PBEsol run on Bi12SnO20 (No. 197), uniaxial ε_[111] = -3.6%, ε⊥ = 0 finished: lowest optical phonon at the zone centre (negative if imaginary) = 47.01 cm⁻¹
PBEsol run on CdAs2 (I4122), +1.6% uniaxial strain along [001], other dimensions held finished: lowest optical phonon at the zone centre (negative if imaginary) = 48.55 cm⁻¹